Calculated properties

Calculations on MoCl5 adsorbed on a full inhibitor layer of pyridine (bound by pyridine → pyridine*; 2.5 per nm²), less one molecule per cell, on bare ruthenium(0001) (1.57 nm² supercell) with r²SCAN+rVV10 yield a shortest distance from the molecule's Cl to the surface's Ru of 2.41 Å, a shortest distance from the molecule's Mo to the surface's Ru of 2.51 Å, a height of the precursor's Mo above the undisturbed layer's top heavy atom of 0.0 Å and a net Bader charge of the adsorbed molecule of -1.29 e.